{"formula": "hydroxylated monoclinic HfO2(-111), with 2.3 terminal OH and 2.3 bridging OH per nm²", "case": "Hf atom (in C9H17HfN2O3; bonded to 2 N and 3 C, and to 2 O of the surface) of the adsorbed product of the step O-Hf(C5H5)(NMe2)2* + O3 → O-Hf(NMe2)2(C5H5O3)* (earlier: HfCp(NMe2)3 binds at O-H and loses NMe2 as HNMe2), coverage 0.76 per nm²", "xc": "r²SCAN ΔSCF on r²SCAN+rVV10 geometries", "remark": "its lab check passed, but had no case like this; the product may have lower forms; less sure for a transition metal in a compound", "E_B(Hf 4f7/2) − E_B(substrate Hf 4f7/2) [eV]": -0.57, "initial-state term of ΔE_B(Hf 4f7/2) relative to the substrate line [eV]": -0.41, "ΔBE_final(Hf 4f7/2) vs. substrate peak [eV]": -0.16}